Computed values

[DFT (PBE)] pyrite palladium diselenide, (100) surface, slab thickness = 6.2 Å (remark: doubtful: it includes the strain energy of another functional's geometry): surface energy γ = 0.0 J m-2